Computed values

PET-MAD-S 1.6 (machine-learned potential) run on BaAlGa [P-6m2] finished: volume = 30 Å³/atom
DFT (r2SCAN) run on monoclinic O₇SrV₄ [#15] finished: largest spin moment on one atom = 1.930 μB